Computed values

r²SCAN gives Al3LiSi6 (Pmma) a depth of absorption at 30.4 nm by TDDFT of 322.8 nm, a depth of absorption at 58.4 nm by TDDFT of 125.3 nm, a reflectance at 30.4 nm by TDDFT of 0.14 % and a reflectance at 58.4 nm by TDDFT of 4.1 %.
r²SCAN gives OsTc7N4 (R3m) a depth of absorption at 30.4 nm by TDDFT of 21.6 nm, a depth of absorption at 58.4 nm by TDDFT of 4.2 nm, a reflectance at 30.4 nm by TDDFT of 0.43 % and a reflectance at 58.4 nm by TDDFT of 32.1 %.
r²SCAN gives RhIr4 (Immm) a depth of absorption at 30.4 nm by TDDFT of 13.5 nm, a depth of absorption at 58.4 nm by TDDFT of 3.5 nm, a reflectance at 30.4 nm by TDDFT of 2.53 % and a reflectance at 58.4 nm by TDDFT of 31.0 %.